We ran PBEsol on OsAl2 (I4/mmm) (-0.5% biaxial strain in the (110) plane) and found that its calculated band gap is 0.2 eV.